Q: What does optB86b-vdW give for a bilayer of WSiGeN4 (N-Ge-N-W-N-Si-N from the bottom) on WSiGeN4 (N-Si-N-W-N-Ge-N from the bottom) midway between AbBcBbA BaAcAaB and AbBcBbA CbBaBbC stacking (bottom-up stacking notation, uppercase anions) (remark: not checked against measurements)?
A: The stacking energy relative to AbBcBbA BaAcAaB is 28.81 meV per unit cell and the interlayer spacing d (between the facing atomic planes) is 2.978 Å.

Task: estimate the r2SCAN+rVV10 result for a bilayer of MoSiGeN4 (N-Ge-N-Mo-N-Si-N from the bottom) on MoSiGeN4 (N-Si-N-Mo-N-Ge-N from the bottom) with its upper layer shifted 5/6 of the cell's long diagonal from AbBcBbA AcCbCcA stacking (sites lettered from the bottom, anions in capitals, AbBcBbA BaAcAaB is at 1/3) (remark: not checked against measurements).
Answer: stacking energy relative to AbBcBbA BaAcAaB 65.41 meV per unit cell and interlayer spacing d (between the facing atomic planes) 3.146 Å

Task: estimate the HSE06-D3(BJ) on r2SCAN+rVV10 geometries result for a bilayer of MoSiGeN4 (N-Ge-N-Mo-N-Si-N from the bottom) on MoSi2N4 in AbBcBbA CbBaBbC stacking (sites labeled bottom to top, uppercase for anions and lowercase for cations, strained to the same lattice parameter) (remark: not checked against measurements; sensitive to the layer spacing, which this method didn't relax).
Answer: stacking energy relative to AbBcBbA BaAcAaB 54.16 meV per unit cell

Q: What does optB86b-vdW give for a bilayer of WSiGeN4 (N-Si-N-W-N-Ge-N from the bottom) on MoSi2N4 midway between AbBcBbA BaAcAaB and AbBcBbA CbBaBbC stacking (sites labeled bottom to top, uppercase for anions and lowercase for cations, strained to the same lattice parameter) (remark: not checked against measurements)?
A: The stacking energy relative to AbBcBbA BaAcAaB is 35.35 meV per unit cell, the interlayer spacing d (between the facing atomic planes) is 3.081 Å and the ΔV (top vacuum − bottom vacuum) is -543.6 mV.